* MgGeSb2 (space group P3m1), (11-20) surface, 6.6 Å film: WC DOS near E_F (about ±0.2 eV) 0.790 states/eV per atom
* (100) Ba2Sr6Ca surface (space group C2/m), thickness t = 12.6 Å: r²SCAN+SOC (remark: doubtful) DOS near E_F (about ±0.2 eV) 1.501 states/eV per atom
* (10-10) ZrCoC surface (space group P-62m), thickness t = 10.3 Å: DFT (PBEsol) DOS near E_F (about ±0.2 eV) 0.659 states/eV per atom, spin polarisation in the vicinity of the Fermi level 6.29 %, largest on-site spin moment 0.516 Bohr magnetons
* (001) Sc2NiAl4Si2 surface (space group I4/mmm), thickness t = 9.3 Å: DFT-LDA DOS near E_F (about ±0.2 eV) 0.674 states/eV per atom
* CaAuAl (space group P-62m): DFT (r2SCAN) DOS near E_F (about ±0.2 eV) 0.516 states/eV per atom
* Ba2AuSi (space group R3m): BEEF-vdW DOS near E_F (about ±0.2 eV) 0.715 states/eV per atom, avg. Fermi velocity v_F 3.052 10⁵ m/s
* Sc2CoSiGe (space group C2/m): DFT (r2SCAN) DOS near E_F (about ±0.2 eV) 0.578 states/eV per atom
* (110) Mg2Y3Ag surface (space group P4/mmm), thickness t = 7.8 Å: BEEF-vdW DOS near E_F (about ±0.2 eV) 1.272 states/eV per atom
* (10-10) YNi2In surface (space group P6_3/mmc), thickness t = 11.3 Å: DFT-LDA DOS near E_F (about ±0.2 eV) 0.707 states/eV per atom
* (110) Ba2Zn surface (space group I4/mmm), thickness t = 14.3 Å: MS1 DOS near E_F (about ±0.2 eV) 1.082 states/eV per atom
* Ta3Nb2Au (space group P4/mmm): r²SCAN+SOC DOS near E_F (about ±0.2 eV) 0.908 states/eV per atom
* (110) CoAu5 surface (space group P4/mmm), thickness t = 8.1 Å: HSE12s (remark: doubtful: the cells may be in different spin or electronic states, so their differences needn't come from the stated change) DOS near E_F (about ±0.2 eV) 0.247 states/eV per atom, spin polarisation in the vicinity of the Fermi level -0.10 %, largest on-site spin moment 2.705 Bohr magnetons
* UPtSn (space group P-62m), (10-10) surface, 6.3 Å film: PBEsol+D3(BJ)-ATM DOS near E_F (about ±0.2 eV) 2.490 states/eV per atom, spin polarisation in the vicinity of the Fermi level 71.77 %
* LaIrNi2 (space group R3m): DFT (r2SCAN) DOS near E_F (about ±0.2 eV) 0.618 states/eV per atom, avg. Fermi velocity v_F 3.327 10⁵ m/s
* (11-20) CoNiCu2 surface (space group P-6m2), thickness t = 6.2 Å: hybrid DFT (HSE06) (remark: doubtful: the cells may be in different spin or electronic states, so their differences needn't come from the stated change) DOS near E_F (about ±0.2 eV) 0.285 states/eV per atom, spin polarisation in the vicinity of the Fermi level -16.90 %, largest on-site spin moment 2.087 Bohr magnetons
* (001) Mg5Rh4Ga2 surface (space group P-1), thickness t = 22.4 Å: HISS DOS near E_F (about ±0.2 eV) 0.262 states/eV per atom
* (110) MgZrRhZn surface (space group F-43m), thickness t = 6.8 Å: DFT (PBEsol) DOS near E_F (about ±0.2 eV) 0.793 states/eV per atom
* (10-10) WNi3 surface (space group P6_3/mmc), thickness t = 8.7 Å: DFT (r2SCAN) DOS near E_F (about ±0.2 eV) 0.706 states/eV per atom
* Ta3Mo3C4 (space group P4mm), (110) surface, 8.8 Å film: DFT (r2SCAN) DOS near E_F (about ±0.2 eV) 0.468 states/eV per atom
* (100) PdAu3In2 surface (space group C2/m), thickness t = 5.9 Å: DFT (r2SCAN) DOS near E_F (about ±0.2 eV) 0.282 states/eV per atom
* (11-20) Zr4AlC2Sb surface (space group P-6m2), thickness t = 6.7 Å: DFT (r2SCAN) DOS near E_F (about ±0.2 eV) 0.605 states/eV per atom
* (110) Au3Sn2Ge2 surface (space group C2/m), thickness t = 11.3 Å: MGGAC DOS near E_F (about ±0.2 eV) 0.343 states/eV per atom
* (010) α-Nb2C surface (space group Pnma), thickness t = 7.7 Å: DFT (r2SCAN) DOS near E_F (about ±0.2 eV) 0.632 states/eV per atom
* (11-20) Ti2PBi surface (space group P6_3/mmc), thickness t = 5.4 Å: hybrid DFT (HSE06) DOS near E_F (about ±0.2 eV) 0.185 states/eV per atom
* (110) ScZrAl surface (space group I4mm), thickness t = 11.1 Å: DFT (r2SCAN) DOS near E_F (about ±0.2 eV) 0.959 states/eV per atom
* (010) Au2Cu surface (space group Pnma), thickness t = 6.0 Å: DFT (PBEsol) (remark: doubtful) DOS near E_F (about ±0.2 eV) 0.332 states/eV per atom
* (111) CmO2 surface (space group Fm-3m), thickness t = 9.3 Å: LDA+U (remark: doubtful) DOS near E_F (about ±0.2 eV) 0.576 states/eV per atom, spin polarisation in the vicinity of the Fermi level 100 %
* IrSn2, (311) film, about 8 Å thick, with Ge for the outermost Sn: hybrid DFT (HSE06) DOS near E_F (about ±0.2 eV) 0.490 states/eV per atom
* YPo (space group Fm-3m), (001) surface, 12.5 Å film: HISS DOS near E_F (about ±0.2 eV) 0.590 states/eV per atom
* (100) Rh2Pt surface (space group Pnma), thickness t = 8.1 Å: hybrid DFT (HSE06) DOS near E_F (about ±0.2 eV) 0.954 states/eV per atom
* ordered Hf0.25Zr0.5Ti0.25Te2 (space group P2/m), two-dimensional crystal, 2-layer-thick film: vdW-DF-C09 (remark: doubtful) DOS near E_F (about ±0.2 eV) 0.252 states/eV per atom
* (11-20) Hf2ZrNbN4 surface (space group P-6m2), thickness t = 7.7 Å: r²SCAN+SOC DOS near E_F (about ±0.2 eV) 0.413 states/eV per atom